## digallium trisulfide (Ga2S3) [I41md, No. 109]
LDA results
remark: doubtful: it includes the strain energy of another functional's geometry
formation energy: -0.8 eV/atom
experiment: Ga2S3 (Cc): formation enthalpy = -122.8 kcal/mol, or -1.065 eV/atom (298 K)

## Cu2WO4 [P-1, No. 2]
PBEsol results
formation energy: -1.4 eV/atom

## ordered Zn0.6Cd0.4S0.6Se0.4 [Immm, No. 71]
PBEsol results
formation energy: -0.5 eV/atom

## VZnGa2 [I-4m2, No. 119]
HSE06 results
remark: doubtful: it includes the strain energy of another functional's geometry
formation energy: -0.1 eV/atom